formula; symmetry; theory; result
KPr(SeO4)2; P21/c; r²SCAN; "electron m* at 10° relative to the c axis 0.61 m₀; electron m* (∥ b) 0.63 m₀; CB effective mass me* at 10° from the a* direction 0.79 m₀"
Cs6AmS4; P6_3mc; r²SCAN+rVV10; "electron effective mass in the ab plane 0.89 m₀; electron effective mass along [001] 0.70 m₀"
NaRhF4; P2_1/c; r²SCAN; "electron m* (∥ b) 2.6 m₀; electron effective mass along [001] 2.9 m₀"
K3Ce2NpSe6; C2/m; r²SCAN+rVV10; "electron effective mass at 3° from the normal to the ab plane 3.3 m₀; effective mass of electrons at an angle of 3° to the crystallographic a axis 4.3 m₀; electron m* (∥ b) 4.3 m₀"
Ho2S3; Pnma; r²SCAN; "electron m* (∥ b) 0.36 m₀; electron effective mass along [001] 0.48 m₀; me* along a 0.57 m₀"
BaMgCdF6; Imma; r²SCAN; "electron m* (∥ b) 0.58 m₀; me* along a 0.61 m₀; electron effective mass along [001] 0.63 m₀"
Rb3AcBi2S6; C2/m; r²SCAN+rVV10; "effective mass of electrons at an angle of 4° to the crystallographic a axis 0.61 m₀; electron m* (∥ b) 0.70 m₀; electron effective mass at 4° from the normal to the ab plane 4.6 m₀"
BaLa2GeN4; Cmcm; r²SCAN; "me* along a 0.25 m₀; electron m* (∥ b) 0.70 m₀; electron effective mass along [001] 1.4 m₀"
BiGaAl2Se6; C2/c; r²SCAN+rVV10; "electron m* at 2° relative to the c axis 0.41 m₀; electron m* (∥ b) 0.46 m₀; CB effective mass me* at 2° from the a* direction 3.5 m₀"
Rb2MnGeI6; P1; r²SCAN+U+rVV10; "electron effective mass at 13° from [10−1] 0.37 m₀; electron effective mass at 26° from [101] 1.3 m₀; effective electron mass along a direction 18° from [010] 2.1 m₀"
TlAlTe2; I4/mcm; r²SCAN+rVV10; "electron effective mass in the ab plane 0.40 m₀; electron effective mass along [001] 0.42 m₀"
Cs2MgSe2; Ibam; r²SCAN+rVV10; "electron effective mass along [001] 0.27 m₀; me* along a 0.28 m₀; electron m* (∥ b) 0.30 m₀"